DFT results

| formula | case | functional | remark | E_centroid (O K-edge XAS, 528–548 eV, 1 eV broadening, calibrated to expt. ZnO peak, avg. of the 3 sites bonded to 1 In + 2 Ga) [eV] | E_centroid (O K-edge XAS, 528–548 eV, 1 eV broadening, calibrated to expt. ZnO peak, avg. of the 4 sites bonded to 1 In + 1 Ga + 1 Zn) [eV] | O K-edge onset shift relative to the same atom without the defect, averaged over 34 sites [eV] | O K-edge absorption onset shift relative to the same atom without the defect, minimum over 34 sites [eV] | O K-edge XANES onset shift vs. the same atom without the defect (max of 34 sites) [eV] | standard deviation (1σ) of the O K-edge absorption onset shift over 34 sites [eV] |
|---|---|---|---|---|---|---|---|---|---|
| a-InGaZnO (In:Ga:Zn = 2:3:1) | hydroxyl's O at interstitial H (charge +1) | r2SCAN with half a core hole | such values missed their lab check; a learned potential made the glass; some sites aren't minima in HSE06; some sites include a lasting rearrangement of the glass | 540.66 | 540.10 | 2.03 | 1.33 | 2.50 | 0.34 |